With DFT (PBEsol), we obtain for triclinic Cd4As5P3 (#1) a calculated E_gap of 1.2 eV.
With DFT (PBEsol), we obtain for monoclinic Y3Sc3C2 (#5) (remark: doubtful: it relaxed to a cell whose proportions differ from the given one's by over 8%) a calculated E_gap of 0.0 eV.
With HSE06 hybrid DFT, we obtain for tetragonal Sc4Ru3Fe(1 0 0) (#139) (8.9 Å film) a calculated E_gap of 0.0 eV.
Calculations on a two-dimensional crystal of trigonal Sn2PtSe6 (#162) (2 layers) with HSEsol yield a calculated E_gap of 1.9 eV.
Calculations on orthorhombic NbPt2(1 1 0) (#71) (4.6 Å film) with HISS yield a calculated E_gap of 0.0 eV.
Calculations on tetragonal CaNiAgGe(1 0 0) (#129) (9.8 Å film) with DFT (PBEsol) yield a calculated E_gap of 0.0 eV.
With MN15, we obtain for trigonal WSiGe (#153) a calculated E_gap of 1.7 eV.
With HSE06 hybrid DFT, we obtain for hexagonal PdAg(11-20) (#187) (5.6 Å film) a calculated E_gap of 0.0 eV.
With HSE06 hybrid DFT, we obtain for orthorhombic Ag2GeSSe2(1 0 0) (#36) (6.1 Å film) a calculated E_gap of 2.2 eV.
With DFT (PBEsol), we obtain for the (11-20) surface of Y2HfN3 (P-3m1) (10.0 Å film) a calculated E_gap of 0.0 eV.
With r2SCAN+SOC, we obtain for monoclinic BaSrCaLaTe4 (#10) a calculated E_gap of 0.0 eV.
Calculations on orthorhombic Ti2RuCoSi2(0 1 0) (#31) (12.2 Å film) with HISS yield a calculated E_gap of 0.0 eV.
With HISS, we obtain for the (11-20) surface of MgLaPd2 (R-3m) (9.0 Å film) a calculated E_gap of 0.0 eV.
Calculations on monoclinic Zr4CO (#10) with HSE06 hybrid DFT yield a calculated E_gap of 0.0 eV.
Calculations on tetragonal MgTl2SiTe4(1 0 0) (#121) (8.3 Å film) with DFT-LDA yield a calculated E_gap of 0.8 eV.
Calculations on orthorhombic CaY2Se4(1 1 0) (#74) (14.5 Å film) with DFT (PBEsol) yield a calculated E_gap of 1.4 eV.
Calculations on the (11-20) surface of NaLi4NBr2 (R-3m) (5.7 Å film) with r2SCAN meta-GGA yield a calculated E_gap of 1.9 eV.
With HSE06 hybrid DFT, we obtain for the (100) surface of BaIrPdIn2 (P4/nmm) (9.3 Å film) a calculated E_gap of 0.0 eV.
Calculations on tetragonal Ga2SbS4(1 0 0) (#87) (14.4 Å film) with AM05 yield a calculated E_gap of 0.0 eV.
With r2SCAN meta-GGA, we obtain for monoclinic TaNb2Mo4W4 (#12) a calculated E_gap of 0.0 eV.
Calculations on the (100) surface of NiPS (Pca21) (10.9 Å film) with BEEF-vdW yield a calculated E_gap of 0.0 eV.
Calculations on rhombohedral LiFeTi2O6 (#146) with HSE06 hybrid DFT (remark: not the ground state) yield a calculated E_gap of 3.7 eV.
With PBEsol+DMFT, we obtain for orthorhombic Pd4Ag (#71) a calculated E_gap of 0.0 eV.
Calculations on hexagonal ScPdP(10-10) (#189) (22.6 Å film) with DFT (PBEsol) yield a calculated E_gap of 0.0 eV.